Calculated properties

rhombohedral ZnGe4Se5 [R3m] was studied in an independent-particle absorption spectrum (r²SCAN, shifted to HSE06's gap), where its computed optical absorption edge minus bandgap equals 0.44 eV, its Δn(589 nm) equals 0.865 and its refractive index at a wavelength of 589 nm equals 5.09.